Calculated properties

MoCoPt14 in P4/mmm, neutral vacant platinum site (VPt) (site 5 of 5), supercell size: 32 atoms, reference: pure elements; optPBE-vdW (remark: doubtful: it includes the strain energy of another functional's geometry); formation energy: 0.83 eV
wadsleyite (Mg2SiO4); GGA-PBEsol; formation enthalpy: -2.90 eV per atom; vs observed: formation enthalpy -2139 kJ/mol, or -3.1676 eV/atom (wadsleyite, 298 K)
WTi3O8 in C2/m; GGA-PBEsol; mean density of states in a window of roughly ±0.4 eV centred on E_F: 0.522 states/eV per atom; maximum local spin moment: 0.000 Bohr magnetons
Au3Ag2Bi3 in P63/mcm, neutral Au-on-Ag antisite, 32-atom cell; GGA-PBEsol; mean density of states in a window of roughly ±0.4 eV centred on E_F: 0.373 states/eV per atom
RuWO5 in Pmma, (110) surface, 6.7 Å thick; r2SCAN+rVV10; E_surf: 1.82 J m⁻²
Au5InGe in P4/mmm, neutral B interstitial, 28-atom cell, from the pure elements; LDA (remark: doubtful: it includes the strain energy of another functional's geometry); formation energy: 1.29 eV
Ca4Zn3Cu3Al2 in Pm; r²SCAN; mass density: 4.399 g/cc; average nearest-neighbor distance: 2.807 Å; lattice constant a: 5.488 Å; unit-cell edge length b: 8.650 Å; lattice parameter c: 5.491 Å; interaxial angle β in the conventional cell: 119.5 degrees
TaMo2S6 in Cm, sheet, 1 layer; rVV10; mean density of states in a window of roughly ±0.2 eV centred on E_F: 0.335 states/eV per atom
Li3TaO4 in P2/c, N substituting for O (5-fold site), 1 in 16; GGA-PBEsol; computed highest occupied to lowest unoccupied eigenvalue gap: 0.108 eV
CdHg2S3 in Imm2, (100) surface, 4.1 Å thick; GGA-PBEsol; E_vac − E_VBM: 5.64 eV
Ti2PtPdGe2 in Pm, neutral vacant germanium site (VGe) (site 7 of 8), 48-atom supercell; HSEsol; computed widest band gap in the vicinity of the Fermi level: 0.221 eV; computed highest occupied to lowest unoccupied eigenvalue gap: 0.000 eV
YAuAgAl in F-43m, neutral Y-on-Au antisite, 32-atom cell; HSE; mean density of states in a window of roughly ±0.4 eV centred on E_F: 0.290 states/eV per atom
Ru2CoPtAl4 in Cmmm, neutral Co vacancy, 32-atom cell; HSE; mean density of states in a window of roughly ±0.4 eV centred on E_F: 0.249 states/eV per atom; spin polarisation near the Fermi level: -4.17 %; net spin magnetization integrated over the cell: 2.683 Bohr magnetons; maximum local spin moment: 1.423 Bohr magnetons
Al2NP in P3m1, neutral N vacancy (site 2 of 2), 32-atom cell; WC; maximum local spin moment: 0.022 Bohr magnetons
MgZn2SSe2 in Imm2; HSE; computed min. direct gap: 2.820 eV
IrRhZnAl in F-43m, (110) surface, 8.4 Å thick; HSE; WF: 4.76 eV